{"formula": "ALD surface step BH3* + F* → BH2* + HF* on Mo(321) with 10.8 nm⁻² of preadsorbed F", "case": "1.11 nm² cell", "xc": "r2SCAN+rVV10//rev-vdW-DF2", "remark": "the same calculation in rev-vdW-DF2 missed its lab check on clean surfaces' barriers; it binds differently on the clean surface", "difference in gas-referenced transition-state energy between the covered and clean surfaces (covered − clean) [eV]": 1.99}
{"formula": "intermediate in the gas-phase exchange of ligands between Ta(CH3O)5 and SiH2Cl2 to give Ta(CH3O)4Cl and SiH2ClOCH3", "case": "singlet, with both the old and the new bonds", "xc": "ωB97X-D3(BJ)", "entropy change from the isolated reactants at 298 K and 1 bar [J/(mol K)]": -191.7, "Hirshfeld group charge Q of the atoms originating from the first reactant [e]": 0.14}
{"formula": "clean W(110)", "case": "C atom (bonded to 2 H, C and Al, and to W of the surface; C-C 1.53 Å, C-Al 1.99 Å, C-surface W 2.77 Å; one of 2 alike) of intact adsorbed AlEt3, coverage 0.88 per nm²", "xc": "RPBE ΔSCF on r2SCAN+rVV10 geometries", "remark": "not checked against measurements; at best metastable, as a reacted form is lower", "core-level C 1s binding-energy shift (relative to C bonded to 2 H, C and Al in gaseous AlEt3, after adding the adsorbate-free surface's work function) [eV]": -1.05}
{"formula": "1 ML H(fcc)/Ru(0001)", "case": "C atom (in a molecule with no bond to the surface; bonded to 3 H and Si; one of 3 alike) of intact adsorbed trimethyl(pyrrolidino)silane, coverage 0.99 per nm²", "xc": "r2SCAN on r2SCAN+rVV10 geometries", "remark": "the hole is probably overscreened in this small cell", "Bader charge on C in the core-hole state, including the charge of the hole [e]": -1.42, "Bader electrons gained by the adsorbate upon core-hole creation (overestimates the charge transfer)": 0.24}
{"formula": "Zn2SnO4 (P4122) with 12.5% of the Zn sites occupied by Ta (3.1×10²¹ cm⁻³)", "case": "periodic array of neutral dopants, site beside 6 O, at the undoped r2SCAN lattice, site symmetry 1, no spin-orbit coupling", "xc": "DFT (r2SCAN)", "remark": "not checked against measurements; its carriers are neither clearly free nor bound", "centroid of the minority-spin Ta d resonance in the conduction band, measured from the valence band maximum [eV]": 5.05, "bottom of the minority-spin Ta d level in the conduction band above the valence band edge [eV]": 4.39, "top of the minority-spin Ta d level in the conduction band above the valence band edge [eV]": 5.76, "filling of the minority-spin CB level with Ta d character [%]": 0.0, "Ta-projected weight of the minority-spin Ta d level within the conduction band [%]": 51}
{"formula": "a-InGaO (In:Ga = 1:1)", "case": "In atom (with a share of the trapped electrons; neighbours O at 2.09, 2.22, 2.30 and 2.34 Å; nearest metal In at 2.80 Å; 4.23 Å from the defect) at interstitial H (charge -1; as a hydroxyl; nearest metals In at 2.5 Å, In at 2.5 Å, In at 2.6 Å, In at 2.8 Å and Ga at 3.0 Å)", "xc": "DFT (r2SCAN)", "remark": "such values missed their lab check, which had only other elements; a learned potential made the glass; metals trap two of the electrons, and in HSE06 such forms are almost never as stable as charge +1; includes a lasting rearrangement of the glass", "indium-115 quadrupolar coupling C_Q [MHz]": -231, "η (EFG)": 0.61}
{"formula": "gaseous MoCl2Br2", "case": "name: dibromodichloromolybdenum", "xc": "binary-encounter-Bethe (BEB) theory on G0W0 levels//ωB97X-D3(BJ)", "remark": "not checked against measurements", "maximum total ionisation cross section by electron impact [Å²]": 20.1, "electron energy at the peak of the ionisation cross section [eV]": 66}
{"formula": "a-GaZnO (Ga:Zn = 2:1)", "case": "Zn atom (bonded to 4 O; 3.76 Å from the defect) at an O vacancy holding one H (charge +1; as H on metal; the missing O was bonded to 2 Ga and 1 Zn; nearest metals Ga at 1.9 Å, Zn at 2.0 Å, Ga at 2.5 Å, Ga at 2.5 Å and Zn at 3.5 Å)", "xc": "LAK on r2SCAN geometries", "remark": "such values missed their lab check; a learned potential made the glass; includes a lasting rearrangement of the glass", "⁶⁷Zn C_Q [MHz]": 23.2}
{"formula": "(0001) face of beta-Si3N4 bearing 6.0 fluorine atoms and 6.0 NH groups per square nanometer", "case": "etch step (*N)SiF3 + HF(g) + NH3(g) → *NH + NH3(g) + SiF4(g) (HF breaking the last Si-N back bond, with NH3 as the proton's relay; once the site has reacted with 2 HF), 1.50 nm² cell", "xc": "r2SCAN+rVV10", "Δμ per cell along the outward normal (final minus initial surface, any gaseous product removed) [e Å]": 0.26}
{"formula": "GaN (gallium mononitride)", "sg": "P63mc", "case": "N-site H at an a-type TED, Burgers vector 1/3⟨11-20⟩, line along [0001], glide plane (1-100), core structure: 8 ring, one defect per 10.4 Å of line", "xc": "HSE06 on r2SCAN geometries", "remark": "not checked against measurements", "Fermi level above the bulk VBM at which the defect in the bulk changes between charge states +2 and 0 [eV]": 2.28}
{"formula": "F in a subsurface interstitial site below the mixed Si–Ti terminated (131) face of C54-phase TiSi2", "case": "axes a < b < c, the most weakly bound atom of an adsorbed layer of 9.5 F atoms/nm² (7 per cell), with the others left on the surface, most stable site 2.15 to 4.3 Å deep", "xc": "rev-vdW-DF2", "remark": "metastable, as a structure with a displaced host atom lies lower", "max. host atom displacement (combined effect of all F in the cell) [Å]": 0.54, "substrate deformation energy per supercell caused by all its F atoms [eV]": 2.68}
{"formula": "H loss from cyclic CH2CH2CH2CH2CH* to cyclic CH2CH2CH2CHCH* and adsorbed H on Al-terminated NiAl(100)", "xc": "rev-vdW-DF2", "d(C–H) at the transition state for the bond being cleaved [Å]": 1.97, "rigid-slab imaginary frequency at the first-order saddle point, given as a positive number [cm⁻¹]": 332, "net charge on the adsorbate at the saddle point (Bader partitioning) [e]": -0.89, "ZPVE correction to the forward barrier height [eV]": -0.14}
{"formula": "c-diindium trioxide", "case": "substitutional Au on the In site, on the In site with 6 O neighbours at a mean 2.19 Å, net spin 1 μB at charge +1 and 0 μB at charge 0, in a metastable form at charge +1", "xc": "DD-r2SCAN", "remark": "one charge is never the lowest (negative U)", "(+/0) level relative to the valence band maximum [eV]": 1.49, "(+/0) level's depth below the conduction band minimum [eV]": 2.03}
{"formula": "gallium adatom on a free-standing trigonal-prismatic (2H) MoTe2 monolayer", "xc": "hybrid DFT (HSE06)", "remark": "such values missed their lab check", "(+/0) level relative to the valence band maximum [eV]": 0.93, "(+/0) level's depth below the conduction band minimum [eV]": 0.63, "vacuum-referenced (+1/0) charge transition level [eV]": -4.28}
{"formula": "SiH3SiH2SiH2 adsorbed on Si-terminated CoSi2(111) precovered with 2.7 Me-amd per nm²", "case": "1.49 nm² cell, Me-amd: N,N'-dimethylacetamidinate", "xc": "RPBE//rev-vdW-DF2", "remark": "the same calculation in rev-vdW-DF2 missed its lab check on clean surfaces; the layer has a lower arrangement that the search missed", "formation energy ΔE_f with respect to gaseous SiH4 and H2 [eV]": 0.48}
{"formula": "a-InZnO (In:Zn = 5:1)", "case": "O atom (neighbours Zn at 1.89 Å (which has 4 O), In at 2.13 Å (6 O), In at 2.19 Å (6 O), In at 2.23 Å (5 O)), defect-free, quenched sample 5, 1 eV broadening, energy scale calibrated to ZnO's measured peak", "xc": "r2SCAN with a full core hole", "remark": "such values missed their lab check; a learned potential made the glass", "oxygen K-edge XAS onset (0.25 Mb cross-section threshold) [eV]": 531.84, "centroid energy of the O K-edge absorption spectrum between 528 and 548 eV [eV]": 538.67, "O K-edge XAS peak position (1st of 2 peaks) [eV]": 534.3, "O K-edge absorption peak energy (2nd of 2 peaks) [eV]": 539.1}
{"formula": "alpha-Al2O3", "sg": "R-3c", "case": "Ga on Al's site next to Mg on Al's site, charge +1, spin 1, about C1 symmetry, nucleus: O with 3 Al at 1.88 to 2.06 Å and 1 Mg at 2.34 Å, with the most spin", "xc": "r2SCAN on HSE06 geometries", "remark": "in a test radical the isotropic part was over 25% off the all-electron value", "isotropic hyperfine parameter a for ¹⁷O [MHz]": -39.5, "¹⁷O anisotropic HFCC A_aniso (A∥ = A_iso + 2A_aniso) [MHz]": -47.5}
{"formula": "gas-phase ligand-exchange reaction Ir(acac)(CO)2 + TiCl4 → IrCl(CO)2 + Ti(acac)Cl3", "case": "acac: acetylacetonate", "xc": "r2SCAN-D4//ωB97X-D3(BJ)", "remark": "not checked against measurements", "relative enthalpy ΔH of the singlet TS in step 2 of 2 at 298 K (separated reactants as zero) [kJ mol⁻¹]": -33.8}
{"formula": "the reaction Si3H8* → SiH3SiHSiH3* + H* on Si-terminated IrSi(011) (axes b < a < c) precovered with 8.9 Cl per nm²", "case": "1.57 nm² cell", "xc": "rev-vdW-DF2", "remark": "this method missed its lab check on clean surfaces' barriers; any barrier to entering the layer is left out", "energy of the activated complex relative to the reactant in the gas phase [eV]": 0.24}
{"formula": "layered hexagonal (held flat) Al0.75Sc0.25N with Hf on 4.17% of the cation sites and C on 4.17% of the anion sites", "case": "stress-free, one quasi-random Al34Sc12Hf2C2N46 cell", "xc": "r2SCAN+rVV10", "mean Bader net atomic charge on aluminum [e]": 2.51, "mean Bader net atomic charge on scandium [e]": 1.88, "mean Bader net atomic charge on hafnium [e]": 2.31, "mean Bader net atomic charge on nitrogen [e]": -2.32, "mean Bader net atomic charge on carbon [e]": -2.84}
{"formula": "AlMo3", "sg": "Pm-3n", "case": "B bound to the Mo vacancy, B next to 11 Mo and 1 Al, one Al atom moved from its own site to a site of Mo, including the vacancy's formation, B taken from α-rhombohedral B, removed Mo referred to the pure element", "xc": "RPBE on rescaled r2SCAN geometries", "remark": "not checked against measurements", "E_sol (no ZPE) [eV]": 2.49}
{"formula": "clean Pd(111)", "case": "Si atom (in C6H18N3Si; bonded to 3 N, and to 2 Pd of the surface) of reacted SiH(NMe2)3 (split into C6H18N3Si (on Pd) and H (on Pd)), coverage 0.95 per nm²", "xc": "RPBE ΔSCF on r2SCAN+rVV10 geometries", "remark": "not checked against measurements; other products may be lower", "core-level Si 2p3/2 binding-energy shift (relative to Si bonded to H and 3 N in gaseous SiH(NMe2)3, after adding the adsorbate-free surface's work function) [eV]": -0.14}
{"formula": "rutile (titanium(IV) oxide)", "case": "substitutional Au on the Ti site, net spin 1 μB at charge 0 and 0 μB at charge -1, in a metastable form at charge 0 and -1", "xc": "DFT (r2SCAN)", "remark": "one charge is never the lowest (negative U); depends on the cell's size; the host also self-traps holes; a lower state was found; such energies were too low in their lab check", "E_em^vert (h⁺ capture, initial q = -1) [eV]": 0.38, "vertical optical ionization energy, hole to the valence band, initial charge state 0 [eV]": 1.75}
{"formula": "a-GaZnO (Ga:Zn = 5:1)", "case": "O atom (bonded to 3 Ga; 2.78 Å from the defect) at interstitial H (charge -1; as a hydroxyl; nearest metals Ga at 2.4 Å, Ga at 2.5 Å, Ga at 2.5 Å, Ga at 2.7 Å and Ga at 2.9 Å)", "xc": "HSE06 on r2SCAN geometries", "remark": "such values missed their lab check; a learned potential made the glass; metals trap two of the electrons; includes a lasting rearrangement of the glass", "C_Q(¹⁷O) [MHz]": 5.90}
{"formula": "BF3 adsorbed on Ir(100)", "xc": "detailed balance with unit sticking on r2SCAN+rVV10//rev-vdW-DF2", "remark": "the same calculation in rev-vdW-DF2 missed its lab check on binding energies", "log10(k_des/s⁻¹) at 200 °C": 11.7, "log10(k_des/s⁻¹) at 300 °C": 12.1, "log10(k_des/s⁻¹) at 400 °C": 12.3}
{"formula": "clean Rh(111)", "case": "ordered monolayer of the alkyne C10H18 (R-C≡CH → RCC* + ½ H2, R = octyl), 4.6 molecules per nm², 2 per cell", "xc": "BEEF-vdW on rev-vdW-DF2 geometries", "remark": "this kind of calculation missed its lab check; such changes were mostly too negative", "Φ_coated − Φ_uncoated [eV]": -1.28}
{"formula": "NbAl3 (niobium trialuminide)", "sg": "I4/mmm", "case": "D022 structure, in tension along [111], other stresses relaxed", "xc": "RPBE", "remark": "the same calculation in r2SCAN missed its lab check; in r2SCAN an instability sets in before the peak", "ideal tensile strength (first maximum of the true stress) [GPa]": 20.1}
{"formula": "Mn replacing Al at the coincidence heterointerface of NiAl(110) and the Si-terminated (111) face of 3C-SiC", "case": "one solute atom per 1.16 nm², matched at 10:14 surface cells, rotated by 10.9°, SiC strained by 1.4% and -0.6%", "xc": "DFT-PBEsol", "remark": "not checked against measurements; an idealized interface, with no sites tried inside the SiC", "segregation energy at the most stable site, relative to a substitutional site in bulk NiAl (negative = favorable segregation) [eV]": -0.14}
{"formula": "H-passivated Si(100)-(2×1), each dimer atom bonded to one H", "case": "reaction Si-H* + Sb(NMe2)3 → Si-Sb(NMe2)2* + HNMe2 (ligand exchange on a hydrogen-ended surface), 1.18 nm² cell", "xc": "r2SCAN+rVV10", "zero-point energy correction to the activation energy from the adsorbed state [eV]": -0.04, "change in the transition-state energy on including ZPE, versus separated reactants [eV]": -0.03, "zero-point energy correction to the adsorption energy before reaction [eV]": 0.01, "zero-point correction to ΔE_rxn, from the separated reactants to the separated products [eV]": 0.09}
{"formula": "titanium-doped Hf0.5Zr0.5O2, antipolar orthorhombic phase (Pbca), dopant concentration 12.5% of cation sites", "case": "clamped to the polar phase's (111) plane at -2% biaxial strain, in its own lowest orientation, one quasi-random Hf14Zr14Ti4O64 cell", "xc": "DFT (r2SCAN)", "remark": "not checked against measurements", "smallest of the three pseudocubic lattice parameters [Å]": 4.954, "b_pc (a_pc ≤ b_pc ≤ c_pc) [Å]": 5.016, "longest pseudocubic axis [Å]": 5.193}
{"formula": "gas-phase ion-pair formation e⁻ + Nb(tBu)Cl4 → Nb(tBu)Cl3⁺ + Cl⁻ + e⁻", "xc": "B2GP-PLYP-D3(BJ)//ωB97X-D3(BJ)", "remark": "not checked against measurements", "thermodynamic threshold energy at 0 K [eV]": 6.45}
{"formula": "HfB2 (hafnium diboride)", "sg": "P6/mmm", "case": "Ag in solid solution, rich limits set by the pure elements or spontaneous vacancies, ignoring other compounds", "xc": "DFT (r2SCAN)", "remark": "this method missed its lab check; may not be converged with the cell's size; this route is in doubt", "equilibrium E_a for Hf-vacancy-assisted diffusion from the ground-state site, Hf-rich [eV]": 11.41, "equilibrium activation energy for diffusion by the Hf vacancy mechanism, relative to its most stable site (B-rich limit) [eV]": 6.55}